HISS gives the Ga_Hf-V_O complex in ordered Hf₀.₅Zr₀.₅O₂ in #7 (O position, neighbour shell 2 Hf + 1 Zr averaging 2.11 Å, spin moment 1 μB at q = +2, 0 μB at q = +1) (remark: the host also self-traps holes; such values missed their lab check) a vertical photoionisation energy for hole release from charge state +2 of 2.65 eV. r2SCAN gives a Ni_La center in hexagonal La₂O₃ in #164 (overall spin moment 2 μB when the defect charge is -1, 1 μB when it is -2, metastable arrangement when it is -2) (remark: it has rearranged away from the named sites; such energies were too low in their lab check) a vertical optical transition energy for electron ionization at q = -2 of 2.68 eV. r2SCAN gives the Si_Hf-W_Hf complex in baddeleyite-type HfO₂ (total magnetic moment 1 μB for q = +3 and 0 μB for q = +2) (remark: the same atoms are lower as another defect; one charge would lose its carrier to a band; the host also self-traps holes; such energies were too low in their lab check) a vertical photoionisation energy for hole release from charge state +3 of 0.82 eV. DD-r2SCAN predicts that Mg on Ti's site in anatase TiO2 in I41/amd (net spin 1 μB at charge +1 and 0 μB at charge 0) (remark: the same atoms are lower as another defect; the host also self-traps holes; such values missed their lab check) has a vertical photoionisation energy for hole release from charge state +1 of 2.59 eV.